Ba2AlNbO6 (Fm-3m), temperature: 600, bands: hse06, carriers: electrons, doping: 21 by r²SCAN's bands fitted to HSE06's (with spin-orbit coupling) => input bandgap (HSE06+SOC) 4.46 eV